DFT results

r2SCAN gives substitutional Sr on the Hf site paired with substitutional F on the O site in baddeleyite-type HfO2 (remark: the host may rearrange around F_O–Sr_Hf(+1); the host may rearrange around Sr_Hf(0)) a binding energy (positive if they attract) (F_O(+1) + Sr_Hf(0) → F_O–Sr_Hf(+1)) of 0.64 eV.

r2SCAN+rVV10 gives the random-alloy phase of Bi2Te1.133Se1.867 (#166) an energy of formation of -0.36 eV/atom.

r2SCAN with HSE06 band edges predicts that Sr on Sn's site in tetragonal SrSnO3 (I4/mcm) (remark: further charges may be stable) has a transition level above valence band (-1/-2) of 1.56 eV and a transition level below conduction band (-1/-2) of 1.91 eV.

r2SCAN predicts that AgCu3O2 (02-21) (#166) (O-terminated, with AgCu3 beneath, from the bulk band edges) has an ionization energy of 5.09 eV.